Calculations on ThRb₂Br₆ [P2₁/c] with DFT-HSE06 yield a calculated band gap of 5.54 eV.

With G0W0 with spin-orbit coupling, we obtain for BiNaF₄ [I4₁/a] a calculated band gap of 6.80 eV.

Calculations on YGaTeO6 [P312] with DFT-HSE06 yield a calculated band gap of 5.36 eV.

With G0W0 with spin-orbit coupling, we obtain for V₂CaO₆ [C2/m] a calculated band gap of 4.34 eV.

With DFT-HSE06, we obtain for TlHCO₂ [Pnna] a calculated band gap of 4.41 eV.

With r²SCAN+rVV10, we obtain for AlInSiS₄ [I222] a calculated band gap of 2.83 eV.

Calculations on Na₂K₃F₅ [I4/mmm] with DFT-HSE06 yield a calculated band gap of 7.89 eV.

Calculations on GeTe₂O₆ [P2₁] with DFT-HSE06 yield a calculated band gap of 4.51 eV.

With DFT-HSE06, we obtain for Ta₂SnO₆ [P-31m] a calculated band gap of 3.08 eV.

Calculations on GaZnSiAs₃ [Cm] with DD-RSH-CAM with spin-orbit coupling yield a calculated band gap of 0.91 eV.

Calculations on ZnSi₂As₂ [I4₁/amd] with DFT-HSE06 yield a calculated band gap of 0.27 eV.

With DFT-HSE06, we obtain for Na₃GeS₃ [R-3] a calculated band gap of 3.29 eV.